Calculations on La2Cu2GeSi in P4mm with r2SCAN+SOC yield a heat of formation of -0.64 eV atom⁻¹.

With GGA-PBEsol, we obtain for the titanium oxide TiO2 in Fd-3m a maximum zone-centre phonon frequency ω_max of the modelled cell of 995.1 cm^-1.

With Stillinger-Weber (force field), we obtain for Cd2Hg2SeTe3 in P3m1 a lowest optical-branch frequency at the BZ center (negative for an imaginary mode) of 31.43 cm^-1.

With HSE06, we obtain for PNO in Cc (under biaxial strain of -1.5% in the (001) plane) a computed minimum direct energy gap of 7.359 eV.